First-principles data

a 4-atom Sn cluster on Co(0001), lowest form found, unreacted with the surface | RPBE (remark: the same calculation in r2SCAN+rVV10 missed its lab check) | average adatom–adatom binding energy per atom of the cluster, isolated-adatom reference (positive = attractive) 0.18 eV | dissociation energy for loss of one atom as an isolated adatom 0.21 eV | Eb/n relative to isolated gas-phase atoms (positive = bound) 3.56 eV | energy required to break up into separate 2- and 2-atom clusters on the surface 0.27 eV
elementary step Ta(CH₃)₂* + * → Ta(CH₂)(CH₃)* + H* on Al₃Ta(110) with Al termination | r2SCAN+rVV10//rev-vdW-DF2 (remark: this method puts whole depositions too far uphill) | surface reaction energy ΔE, each adsorbate in its own cell 0.30 eV
Si₀.₇₅Ge₀.₂₅(001)/SiO₂ interface with Si₀.₇₅Ge₀.₂₅ pseudomorphically strained to Si, Si dangling bond (backed by two Si and one Ge, a centre of the Pb family) near the interface, 0.9 Å into the Si0.75Ge0.25 from interface 1, total charge 0, reaction: Si-H + H′2 → Si-H′ + HH′ | HISS (remark: one path at one site in one model; the same calculation in HSE06 missed its lab check) | initial-state energy relative to the isolated neutral passivated site and gas-phase H₂ 0.11 eV | transition-state energy relative to the isolated neutral passivated site and gas-phase H₂ 2.82 eV | final-state energy relative to the isolated neutral passivated site and gas-phase H₂ 0.21 eV
Σ9 (221)[1-10] symmetric tilt grain boundary in rock-salt TaC | r2SCAN meta-GGA | site-to-nucleus distance of the largest interstitial site 2.10 Å
slab model of the cubic ZrO₂ (110) surface (Fm-3m, free-standing, 5 cation layers), bare slab, symmetry preserved | r2SCAN+rVV10 (remark: not checked against measurements; keeps its phase only while its symmetry is held; the k-mesh can miss a band edge) | VBM depth below the mean vacuum level of the two faces 4.96 eV | electron affinity referenced to the mean vacuum level of the two surfaces 1.73 eV | calculated band gap (counting any surface states) 3.23 eV
O vacancy with added N near the amorphous HfO₂/amorphous In₃GaZn₂O₈ interface, 0.1 Å into the a-HfO₂ from interface 1 | TASK (remark: one site in one model; the same calculation in HSE06 missed its lab check) | (+1/-1) charge transition level above the a-In₃GaZn₂O₈ VBM 0.87 eV
otherwise H-passivated Ge(110) surface, reaction SiCl2(g) → SiCl2* (addition to dangling bonds; the Si atom bridges the two sites) at two bonded surface atoms (bare Ge and bare Ge), periodic surface cell, 1.36 nm² | r2SCAN+rVV10 (remark: not checked against measurements) | reaction energy from separated reactants to product -1.85 eV
YPd2Ge (Pnma), r2SCAN structure, axes c < b < a | r2SCAN meta-GGA | Sharvin conductance per unit area through the (111) plane 0.223 ×10¹⁵ S/m²
amorphous phase of InGaZnO₄ (270 K/ps quench), O atom (bonded to 1 In, 1 Ga and 2 Zn at 1.90 to 2.19 Å), melt-quench model no. 1, without defects | r2SCAN with semicore states (remark: such values missed their lab check; a learned potential made the glass) | nuclear quadrupole coupling constant C_Q of ¹⁷O 2.65 MHz
amorphous 1:3:2 indium-gallium-zinc oxide, H atom (of a hydroxyl; nearest O at 0.974 and 2.28 Å; its O has Zn at 2.13 Å (which has 4 O), In at 2.24 Å (5 O), In at 2.31 Å (5 O)) at interstitial H (charge -1; as a hydroxyl; nearest metals Zn at 2.6 Å, In at 2.6 Å, In at 2.7 Å, Ga at 3.0 Å and Ga at 3.1 Å) | HSE06 on r2SCAN geometries (remark: such values missed their lab check, which had only other elements; a learned potential made the glass; metals trap two of the electrons, and in HSE06 such forms are almost never as stable as charge +1) | C_Q (e²qQ/h) of ²H 0.278 MHz | η (EFG) 0.02
rutile SnO2 (P42/mnm), interstitial Au | HSE06 hybrid DFT (remark: a lower state may be missing; a charge may not be stable; this method missed its lab check on levels) | ZPL position for electron capture by a center of charge +3 1.49 eV | relaxation energy for electron capture in charge state +3 1.33 eV | ⟨ħω⟩ (e⁻ capture, initial q = +3) 47 meV | Huang–Rhys factor (lower bound) for electron capture in the +3 charge state 28.2 | classical ΔEb for nonradiative electron capture at charge +3 0.01 eV
loss of one H atom from adsorbed CH₃CHCHC to the Rh(111) surface, leaving CH₃CCHC* and H* | harmonic transition-state theory on RPBE//rev-vdW-DF2 | base-10 logarithm of the forward reaction rate constant in s⁻¹ at 200 °C 7.2 | base-10 logarithm of the forward reaction rate constant in s⁻¹ at 300 °C 8.3 | base-10 logarithm of the forward reaction rate constant in s⁻¹ at 400 °C 9.1 | log₁₀(k_−1/s⁻¹), reverse step, per site with θ = 1 for each reacting adsorbate, T = 300 °C 8.1
isolated slab with 6 metal-atom layers built from bulk ferroelectric Pca21 HfO₂ in the (010) orientation, c as the polar axis, uptake of 3 H₂O per surface in a 26 Å² cell | one-shot HSE06 on r2SCAN+rVV10 orbitals and geometries (remark: this method missed its lab check; some molecules are loosely bound and turn easily; sensitive to the arrangement of H; the k-mesh can miss a band edge) | ionization energy from the bulk VBM at the surface with the higher vacuum level 7.22 eV | ionisation energy from the bulk band edge (face with the lower vacuum level) 7.17 eV
elementary step CH₃CH* + * → CH₃C* + H* on RuAl(100) with Al termination | optB88-vdW//rev-vdW-DF2 (remark: the same calculation in rev-vdW-DF2 missed its lab check) | activation barrier relative to the adsorbed reactant 1.52 eV
acetic acid adsorbed on TiN(111), with a full layer of O in the places of the next N, coverage 1.08 per nm², reacted: split into C2H3O2 (on Ti) and H (on O), 1 O-H bond opened | rev-vdW-DF2 (remark: not checked against measurements; an idealized termination; other products may be lower) | reaction energy for chemisorption from the gas, with reaction at the surface (negative = exothermic) -1.10 eV
Heusler ScPd2In (Fm-3m), r2SCAN structure | LAK (remark: the lattice has imaginary phonons at 295 K in one or more functionals) | ρ₀λ product (constant mean free path approximation) 9.95 ×10⁻¹⁶ Ω m²
GaN, Pd incorporated on the Ga sublattice (Pd_Ga), lowest formation energy configuration for each q | r2SCAN meta-GGA (remark: not checked against measurements) | relaxation volume in charge state -1 with the Fermi level at the valence band maximum 6.5 Å³ | trace of the relaxation volume tensor for q = -1, EF at the CBM 0.8 Å³ | dE_f/dε_∥ ((001) biaxial strain, tension positive, charge state -1, EF = E_VBM) -113 meV/% | strain sensitivity of the defect formation energy under [100] uniaxial tensile stress, signed minimum over orientations (q = -1, Fermi level at VBM) -51 meV/% | strain coefficient of the formation energy (tension positive) for uniaxial loading along [100] with free lateral relaxation, most positive over orientations, charge -1, Fermi level at EV -32 meV/%
gas-phase dissociative ionization e⁻ + PH2(OMe) → PH2 + OCH3⁺ (rearranged) + 2 e⁻ | r2SCAN-D4//ωB97X-D3(BJ) (remark: not checked against measurements) | 0 K thermochemical threshold energy 10.49 eV
gas-phase reaction [In(OEt)3]2 → 2 In(OEt)3 | PBE0-D3(BJ) (remark: not checked against measurements) | dissociation enthalpy ΔH at 298 K 220.6 kJ mol⁻¹ | ΔrS(298 K, 1 bar) 222 J/(mol K)
MoSi₂ (I4/mmm), free-standing (001) slab, 0.78 nm thick,, slab of 6 atomic layers cleaved to leave Si 1.29 Å above the underlying Mo plane on each face, upper face carrying an ordered array of 9.7 N adatoms per nm² | RPBE on rescaled r2SCAN geometries | density of states at the Fermi energy per conductor atom 0.586 states/(eV atom)
CH₃CO adsorbed on the Ir(211) surface | rev-vdW-DF2 (remark: this method missed its lab check) | formation energy referenced to gas-phase CH₄, H₂O and H₂ 0.84 eV
diamond cubic Si (Fd-3m), In on Si's site next to interstitial C, in its lowest form at each charge | DD-r2SCAN | relaxation volume in charge state -1 with the Fermi level at the valence band maximum 18.1 Å³ | trace of the relaxation volume tensor for q = -1, EF at the CBM 20.8 Å³ | biaxial strain coefficient of the defect formation energy ((001) plane, tensile positive), lowest value over all orientations, charge state -1, Fermi energy at the valence-band edge -231 meV/% | largest (most positive) strain derivative of the formation energy among defect orientations, (001) biaxial tension, charge state -1, Fermi level at the valence band maximum 37 meV/% | strain sensitivity of the defect formation energy under [110] uniaxial tensile stress, signed minimum over orientations (q = -1, Fermi level at VBM) -152 meV/% | strain coefficient of the formation energy (tension positive) for uniaxial loading along [110] with free lateral relaxation, most positive over orientations, charge -1, Fermi level at EV 75 meV/%
perovskite SrTiO₃ with 1 Sr replaced by La and 1 Ti by Al in a supercell of 4 formula units, lowest arrangement found, (111) film clamped to the lattice of SrRuO3, space group P1, pseudocubic axes a ≤ b ≤ c | DFT-LDA (remark: not checked against measurements; functionals disagree on how polar it is; for one orientation of the dopants; omits the quantum motion that keeps real SrTiO3 non-polar; includes local shifts around the defects) | average polar shift of Ti in the a direction 0.002 Å | average polar shift of Ti in the b direction 0.012 Å | avg. Ti polar shift ∥ c 0.005 Å
bare Mo(110) versus dried amorphous SiO2, with strained, exposed Si and 1.4 free OH per nm², initial uptake of MoCl5 after the inhibitor aniline (100 Pa; a full layer wherever it stays), precursor partial pressure 10 Pa | transition-state theory on rev-vdW-DF2//r2SCAN+rVV10 (no better than guessing on published processes) (remark: this method missed its lab check on sticking probabilities; first steps on ideal surfaces, not a film's selectivity; one patch of a glass that a learned potential made; the slab has a lower form; this approach missed its lab check on selectivity; uptake on dried SiO2 is rough) | log10 of the uptake rate on Mo(110) over that on dried SiO2 (400 °C) -3.4